{"compound": "monoclinic zinc(II) acetate dihydrate", "space_group": "C2/c", "method": "hybrid DFT (HSE06)", "calculated energy band gap [eV]": 6.97}
{"compound": "monoclinic RhFeF", "space_group": "P2/m", "method": "hybrid DFT (HSE06)", "calculated energy band gap [eV]": 0.00}
{"compound": "rhombohedral PaSc3Li4S8", "space_group": "R-3m", "method": "hybrid DFT (HSE06)", "calculated energy band gap [eV]": 0.00}
{"compound": "trigonal YGdPI2", "space_group": "P3m1", "method": "hybrid DFT (HSE06)", "calculated energy band gap [eV]": 0.00}
{"compound": "La4MgRu2", "space_group": "P1", "method": "DFT (r2SCAN)", "calculated energy band gap [eV]": 0.00}
{"compound": "monoclinic C13H9NOS", "space_group": "P2_1", "method": "hybrid DFT (HSE06)", "calculated energy band gap [eV]": 3.29}
{"compound": "Ba2Sr2Cu3CoO12", "space_group": "Pm", "method": "hybrid DFT (HSE06)", "calculated energy band gap [eV]": 0.00}
{"compound": "rhombohedral CrMn2GeSe6", "space_group": "R3", "method": "hybrid DFT (HSE06)", "calculated energy band gap [eV]": 0.00}